Computed values

DFT-PBEsol run on CdZn4Sc6Si (Cmmm, no. 65) finished: density of electronic states g(E) within roughly 0.4 eV on either side of the Fermi level = 0.735 states/eV per atom, alloy formation enthalpy from the Cmmm parent compounds Sc6Zn5Si and Sc6Cd5Si = 9.449 meV atom⁻¹
r²SCAN+SOC run on Ca5SbP2 (Fmmm, no. 69), S_P defect, substituted fraction x = 1/8 finished: density of electronic states g(E) within roughly 0.4 eV on either side of the Fermi level = 0.272 states/eV per atom
HISS run on TiV3C2Ge2 (P3m1), Al substituting for Ge (6-fold site), 1 in 8 finished: density of electronic states g(E) within roughly 0.4 eV on either side of the Fermi level = 0.360 states/eV per atom
DFT-PBEsol run on PdRhYCa (F-43m, no. 216), Li_Pd defect, substituted fraction x = 1/8 finished: density of electronic states g(E) within roughly 0.4 eV on either side of the Fermi level = 0.454 states/eV per atom